Calculated properties

Calculations on thermal ALD of Ir on Ir(211) from Ir(CH2CHCH2)(CO)3, then H2O (doses: 10 Pa for 2 s then 100 Pa for 10 s, with 5 s purges) with a mean-field microkinetic model on r2SCAN+rVV10//rev-vdW-DF2 (worse than guessing on published processes) (remark: this model missed its lab check; every site acts as a step edge in the model; the precursor already loosens a ligand as it lands; the model has no sink for the precursor's carbon, so any that stays limits growth; self-limited growth, with solid C favoured; not yet steady; growth that counts as self-limited may still rise with the dose) yield a net growth per cycle of iridium at a deposition temperature of 100 °C of 6.0 atoms/nm².